We ran CCSD(T)//ωB97X-D3(BJ) on the gas-phase dissociative electron attachment e⁻ + SiH3(NHtBu) → SiH3 + NHtBu⁻ (remark: not checked against measurements) and found that its thermochemical threshold energy at 0 K is 3.30 eV.
We ran PBE0-D3(BJ)//ωB97X-D3(BJ) on formation of the CF₃CFCHCH₂⁺ fragment ion via e⁻ + C₂F₅CH=CH₂ → CF₃CFCHCH₂⁺ + F + 2e⁻ in the gas phase (parent molecule: 3,3,4,4,4-pentafluoro-1-butene) and found that its thermochemical threshold energy at 0 K is 12.73 eV.
When dissociative ionization of gas-phase InH₂(NH₂) by electron impact to give InH(NH₂)⁺ + H + 2e⁻ is calculated with ωB97M-V//ωB97X-D3(BJ) (remark: not checked against measurements; a structure keeps a stray imaginary mode), the thermochemical threshold energy at 0 K is 9.69 eV.
We ran ωB97M-V//ωB97X-D3(BJ) on the Cl⁻ + TaCl₃(NSi₂H₆)⁺ ion-pair channel of gas-phase TaCl₄(NSi₂H₆) under electron impact (remark: not checked against measurements) and found that its thermochemical threshold energy at 0 K is 6.73 eV.
We ran PBE0-D3(BJ)//ωB97X-D3(BJ) on dissociative electron capture by gaseous GeHF₂Cl to give GeF₂Cl⁻ and atomic hydrogen (remark: not checked against measurements) and found that its thermochemical threshold energy at 0 K is -0.35 eV.
When the Br⁻ + MoBr⁺ ion-pair channel of gas-phase MoBr₂ under electron impact is calculated with B2GP-PLYP-D3(BJ)//ωB97X-D3(BJ) (remark: not checked against measurements), the thermochemical threshold energy at 0 K is 8.11 eV.
When the electron-induced loss of a singly charged hydrogen cation from gas-phase TaHCl leaving neutral TaCl and 2 free electrons is calculated with ωB97M-V//ωB97X-D3(BJ) (remark: not checked against measurements; includes a large, rough spin-orbit shift; a ground state's spin is unsure), the thermochemical threshold energy at 0 K is 16.22 eV.
When the gas-phase dissociative ionization e⁻ + 1,3,5-C6H3F3 → C6H2F3 (SMILES Fc1[c]c(F)cc(F)c1) + H⁺ + 2 e⁻ (parent molecule: 1,3,5-trifluorobenzene) is calculated with PBE0-D3(BJ)//ωB97X-D3(BJ), the thermochemical threshold energy at 0 K is 18.57 eV.